crystal & symmetry & theory & largest atom-resolved magnetic moment [μB] & magnetisation μ0M [T] & abs((N_↑ − N_↓)/(N_↑ + N_↓)) at EF [%] & energy gain of the FM state over the most stable alternative spin configuration [meV per magnetic atom] \\
\hline
FeCo3 & Fm-3m & r²SCAN & 2.94 & 2.24 & 71 & 290 \\